Within r²SCAN, wakefieldite (yttrium orthovanadate) (temperature: 600) is found to have a κL along the highest-κ direction at 600 K (r2SCAN, BTE) of 5.68 W/(m K), a κL (avg., isotopically pure, 600 K, r2SCAN-BTE) of 4.59 W/(m K), a four-phonon (4ph) share of scattering among the phonons responsible for heat transport at 600 K from the Peierls–Boltzmann equation in r2SCAN of 15 % and a phonon mean free path at which the normalized cumulative κL reaches 0.5 (BTE with r2SCAN, T = 600 K) of 10.2 nm.